DFT results

LiPdZn2 (Fm-3m), at 5 GPa
functional: rev-vdW-DF2
average DOS within approximately ±0.2 eV of the Fermi level: 0.306 states/eV per atom
average vF: 10.48 10⁵ m/s
G_VRH: 28.59 GPa
isotropic Young's modulus in the Voigt–Reuss–Hill (VRH) scheme: 79.31 GPa
elastic modulus C11: 123.1 GPa
elastic modulus C12: 114.2 GPa

W2CoNi (Pmmm)
functional: DFT-PBE
average DOS within approximately ±0.2 eV of the Fermi level: 0.711 states/eV per atom
average vF: 3.635 10⁵ m/s

Fe4CdB4Pb (Cmmm), external pressure of 4 GPa
functional: DFT-PBE
average DOS within approximately ±0.2 eV of the Fermi level: 0.540 states/eV per atom
spin polarization ratio near the Fermi energy: 4.70 %
largest atomic spin magnetic moment: 1.137 μB

PtCuGe2 (Pnnm)
functional: PW91
average DOS within approximately ±0.2 eV of the Fermi level: 0.345 states/eV per atom

Zr3O (P6322), +1% (10-10) biaxial strain
functional: DFT-PBEsol
remark: doubtful: the average over energy may be far from the value at the Fermi level itself, and can even change the other way
average DOS within approximately ±0.2 eV of the Fermi level: 0.725 states/eV per atom

Hg2PbP2 (P-4m2), external pressure of 1.5 GPa
functional: LAK
average DOS within approximately ±0.2 eV of the Fermi level: 0.383 states/eV per atom

InAlPSb (P3m1)
functional: DFT-PBE
average DOS within approximately ±0.2 eV of the Fermi level: 0.081 states/eV per atom

SnNb3C2Ge2 (P3m1)
functional: DFT (LDA)
average DOS within approximately ±0.2 eV of the Fermi level: 0.724 states/eV per atom

Sr2RuSnO6 (I4/m)
functional: DFT-PBE
average DOS within approximately ±0.2 eV of the Fermi level: 0.422 states/eV per atom
spin polarization ratio near the Fermi energy: -99.66 %
largest atomic spin magnetic moment: 1.412 μB

CrBiMoSb3 (Pm), uniaxially strained by +2.4% along [100]
functional: DFT-r2SCAN
average DOS within approximately ±0.2 eV of the Fermi level: 0.340 states/eV per atom
spin polarization ratio near the Fermi energy: -58.13 %
largest atomic spin magnetic moment: 3.559 μB

AgCu3Ni2Sn2 (Pmm2)
functional: DFT-PBEsol
average DOS within approximately ±0.2 eV of the Fermi level: 0.447 states/eV per atom

ordered NiSi0.25Ge0.75 (Pm), uniaxially strained by +1% along [001]
functional: AM05
average DOS within approximately ±0.2 eV of the Fermi level: 0.305 states/eV per atom